First-principles data

formula, space group, theory, V/N [Å³/atom]
LuAgAs2, P4/nmm, r²SCAN, 20